PBE+D4 gives InGa3Te4 [P3m1, No. 156] a theoretical bandgap of 0.00 eV.